IrPdSr4 (C2/c) was studied in r2SCAN, where its palladium electric field gradient (V_zz) equals 2.80 ×10²¹ V/m², its asymmetry parameter η of the Pd EFG tensor equals 0.94, its magnitude of e²qQ/h at the Pd site equals 44.7 MHz and its highest Pd NQR frequency equals 11.9 MHz. Within r2SCAN, Al20Cr2Yb (Fd-3m) is found to have an ytterbium electric field gradient (V_zz) of 0.00 ×10²¹ V/m², a chromium electric field gradient (V_zz) of -2.03 ×10²¹ V/m², an asymmetry parameter η of the Cr EFG tensor of 0.00, a magnitude of e²qQ/h at the Cr site of 7.35 MHz and a highest Cr NQR frequency of 3.67 MHz. Within r2SCAN, In2LaY3 (Pmc21) is found to have a lanthanum electric field gradient (V_zz) of 9.32 ×10²¹ V/m², an asymmetry parameter η of the La EFG tensor of 0.09, a magnitude of e²qQ/h at the La site of 46.4 MHz and a highest La NQR frequency of 9.94 MHz. Within r2SCAN, Eu4LiO12Ti3 (P-1) is found to have a lithium electric field gradient (V_zz) of 0.08 ×10²¹ V/m², an asymmetry parameter η of the Li EFG tensor of 0.56, a magnitude of e²qQ/h at the Li site of 0.078 MHz and a highest Li NQR frequency of 0.041 MHz. ScCo5 (F-43m) was studied in r2SCAN, where its scandium electric field gradient (V_zz) equals 0.00 ×10²¹ V/m². ε-HMg2O5P was studied in r2SCAN, where its hydrogen electric field gradient (V_zz) equals 4.25 ×10²¹ V/m², its asymmetry parameter η of the H EFG tensor equals 0.06, its magnitude of e²qQ/h at the H site equals 0.294 MHz, its highest H NQR frequency equals 0.225 MHz, its phosphorus electric field gradient (V_zz) equals -1.38 ×10²¹ V/m² and its asymmetry parameter η of the P EFG tensor equals 0.74. InSnIBr4 (C2/m) was studied in r²SCAN+rVV10, where its iodine electric field gradient (V_zz) equals -35.0 ×10²¹ V/m², its asymmetry parameter η of the I EFG tensor equals 0.34, its magnitude of e²qQ/h at the I site equals 582 MHz and its highest I NQR frequency equals 171 MHz. BaPbS4Si (P21/m) was studied in r²SCAN+rVV10, where its silicon electric field gradient (V_zz) equals 0.80 ×10²¹ V/m² and its asymmetry parameter η of the Si EFG tensor equals 0.43.